Q: What does PBEsol give for the Fe-Co compound Fe₁₃Co₃ (space group P4/mmm)?
A: The bulk elastic modulus is 206 GPa.

Task: estimate the MACE-MPA-0 (machine-learned potential) result for Ru2PtNiAl4 (space group P4mm).
Answer: bulk elastic modulus 190 GPa

Task: estimate the HSE06 result for RbTlIn₂I₃Cl (space group Pm).
Answer: bulk elastic modulus 9 GPa

Q: What does PET-OMat-S (machine-learned potential) give for the Pd-Au-Ag compound Pd₂Au₈Ag (space group C2/m)?
A: The bulk elastic modulus is 136 GPa.

Task: estimate the rVV10 result for HfVSe4 (space group P21/m).
Answer: bulk elastic modulus 37 GPa

Task: estimate the LDA result for ZrTiNi2Ge2 (space group P-4m2).
Answer: bulk elastic modulus 166 GPa

Task: estimate the PBEsol result for Rb₂PdH₄ (rubidium palladium hydride) (space group I4/mmm).
Answer: bulk elastic modulus 14 GPa

Task: estimate the PBEsol result for the Cr-Fe compound Cr₄Fe₅ (space group I4/mmm).
Answer: bulk elastic modulus 240 GPa